First-principles data

At the DFT-HSE06 level, the B–Si complex (B_{Ga}–Si_{Ga}) in wurtzite gallium nitride (remark: shallow levels aren't counted) shows a most favorable charge state for all EF from VBM to CBM of 1 e.

According to DFT-HSE06, B on Ge's site next to interstitial O in diamond-cubic Ge in Fd-3m (remark: shallow levels aren't counted) has a most favorable charge state for all EF from VBM to CBM of -1 e.

According to DFT-HSE06, the Ge–Sn complex (Ge_{Si}–Sn_{Si}) in c-silicon (remark: shallow levels aren't counted) has a most favorable charge state for all EF from VBM to CBM of 0 e.

According to DFT-HSE06, the Ga–Sn complex (Ga_{Zn}–Sn_{In}) in IGZO in P2/m (an ordered alloy) (remark: shallow levels aren't counted) has a most favorable charge state for all EF from VBM to CBM of 2 e.

According to DFT-HSE06, the B–Si complex (B_{Ga}–Si_{Ga}) in ZB gallium arsenide (remark: shallow levels aren't counted) has a most favorable charge state for all EF from VBM to CBM of 1 e.

According to DFT-HSE06, the Na–H complex (Na_{Zn}–H_{i}) in zincite (zinc oxide) (remark: shallow levels aren't counted) has a most favorable charge state for all EF from VBM to CBM of 0 e.

At the DFT-HSE06 level, the vacancy–H complex (v_{Sn}–H_{i}) in tetragonal tin monoxide (remark: shallow levels aren't counted) shows a most favorable charge state for all EF from VBM to CBM of -1 e.

At the DFT-HSE06 level, the B–C complex (B_{Ge}–C_{Si}) in zinc-blende SiGe (an ordered alloy) (remark: B_Ge–C_Si(-1) can rearrange into a lower defect; shallow levels aren't counted) shows a most favorable charge state for all EF from VBM to CBM of -1 e.

According to DFT-HSE06, Ge at the In position in bixbyite indium oxide (remark: shallow levels aren't counted) has a most favorable charge state for all EF from VBM to CBM of 1 e.

According to DFT-HSE06, Nb at the W position in 2H-tungsten diselenide (remark: shallow levels aren't counted) has a most favorable charge state for all EF from VBM to CBM of -1 e.